Calculated properties

## Cd1 F6 Sc1 Tl1 (P312, no. 149)
LDA results
remark: doubtful: it relaxed to a cell whose proportions differ from the given one's by over 8%
hole mass (harmonic mean over directions): 1.656 m_e

## Al2 Ga1 In1 N5 Sc1 (Cm, no. 8)
RPA@r2SCAN results
energy of formation: -1.0 eV per atom

## Al7 Co1 (Fm-3m, no. 225)
r²SCAN results
remark: without LO-TO splitting
top optical phonon: 410 cm⁻¹

## Ba1 Cu1 Ir1 Ni1 (R3m, no. 160), +1.6% isotropic strain within the (0001) plane
r²SCAN results
density of states within about 0.2 eV of the Fermi level: 0.582 states/eV per atom
mean Fermi velocity: 2.800 10⁵ m/s
energy relative to the unstrained cell: 9.682 meV/atom
mean in-plane stress, positive in tension: 4.484 GPa

## face-centered cubic Au
LDA results
density of states within about 0.2 eV of the Fermi level: 0.293 states/eV per atom
mean Fermi velocity: 13.14 10⁵ m/s

## MgHg2Se3 (P63mc)
HSE06 results
mean electron mass: 0.07 electron masses

## Ni1 Pd1 Si2 (Pmm2, no. 25)
r²SCAN results
density: 7.176 g/cm³
mean distance to the nearest neighbour: 2.355 Å
lattice constant a: 3.194 Å
lattice constant b: 3.276 Å
lattice constant c: 4.894 Å
mean distance from the Pd site to its 6 nearest neighbours: 2.477 Å

## Ga1 In2 N5 Y2 (R-3m, no. 166)
HISS results
computed smallest direct gap: 3.316 eV
hole mass (harmonic mean over directions): 0.662 m_e
shear modulus (Hill average): 72.19 GPa
Young's modulus (Hill average): 193.6 GPa
elastic constant C11: 351.5 GPa
elastic constant C12: 161.2 GPa

## Mg2BeZn3Te6 (P3m1)
PBEsol results
remark: doubtful
mean lattice thermal conductivity at 300 K: 8.120 W/(m K)
lattice thermal conductivity along the c axis at 300 K: 5.051 W/(m K)
mean lattice thermal conductivity at 300 K with a single isotope of each element: 8.392 W/(m K)

## Mg2 S1 Te4 Zn3 (R3m, no. 160)
r²SCAN results
computed smallest direct gap: 0.909 eV

## Bi2 La1 Pt1 (P4/nmm, no. 129)
r²SCAN results
density: 11.27 g/cm³
mean distance to the nearest neighbour: 3.068 Å
lattice constant a: 4.749 Å
lattice constant c: 9.825 Å
mean distance from the Pt site to its 4 nearest neighbours: 2.817 Å

## Co1 Ir1 Ni2 Si2 (P4mm, no. 99)
LDA results
net moment: 0.1 μB per atom